We ran r2SCAN with HSE06 band edges on H at an interstitial site (H<sub>i</sub>) in Sr<sub>2</sub>YAg<sub>5</sub>S<sub>6</sub> (C2/m, monoclinic) (in the growth regime where the defect forms most readily) and found that its defect formation energy E^f for a mid-gap Fermi level is 1.44 eV.